DFT results

ordered CdS0.5Se0.5 (P-4m2, tetragonal), -1% uniaxial deformation along [001]
functional: AM05
effective mass of electrons: 0.08 m_e